## Mg3La4Co2 (P2/m), (110) surface, 6.6 Å film
HSE03 results
remark: doubtful: it includes the strain energy of another functional's geometry
surface energy: 0.89 J/m²

## Hf₄TaC₅ (R3̄m), neutral Ta antisite on the Hf site (site 1 of 2), 30-site supercell
GGA-PBEsol results
density of states within about 0.4 eV of the Fermi level: 0.217 states/eV per atom

## (001)-oriented Ag₆Al surface (C2/m), 12.6 Å thin film
GGA-PBEsol results
work function: 4.22 eV

## Ni₂In₃Sb (Fmm2)
r²SCAN results
volume: 18.5 Å³ per atom

## Hf₆GeAs₂ (P31m), neutral Ge antisite on the As site, 27-site supercell
GGA-PBEsol results
density of states within about 0.4 eV of the Fermi level: 0.367 states/eV per atom

## SrPdZnSn₂ (P4/nmm)
r²SCAN results
lattice constant a: 4.562 Å
lattice constant c: 11.37 Å
density: 6.973 g/cm³
mean distance to the nearest neighbour: 2.850 Å
shortest distance between two atoms: 2.656 Å

## Mg2Ga2S5 (P-3m1)
PET-OMAD-S+D3(BJ) (machine-learned potential) results
volume: 19.0 Å³ per atom

## (112̄0)-oriented ordered LaIn₀.₂₅Ga₀.₇₅ surface (R3̄m), 13.3 Å thin film
HSE12s results
remark: doubtful: the cell's symmetry or starting geometry may have kept it from a lower structure
density of states within about 0.2 eV of the Fermi level: 0.574 states/eV per atom

## Cs2CaCd2S4 (C2/m), (010) surface, 8.4 Å film
PET-OMAD-S (machine-learned potential) results
surface energy: 0.52 J/m²

## ordered Sn₀.₂Si₀.₈ (C2/m), Bi incorporated on the Sn sublattice, 16.7% Bi doping
r²SCAN results
lattice constant a: 13.30 Å
lattice constant b: 4.006 Å
lattice constant c: 9.803 Å
mean distance from the doped site to its 4 nearest neighbours: 2.692 Å
change in volume per atom: 0.457 %

## Zr3Co4Si4 (Immm)
r²SCAN results
energy of formation: -0.78 eV per atom

## B-type yttrium(III) oxide, Cd incorporated on the Y sublattice (site 1 of 3), 1 in every 18 substituted
r²SCAN results
lattice constant a: 13.94 Å
lattice constant b: 3.492 Å
lattice constant c: 8.616 Å
change in volume per atom: 0.041 %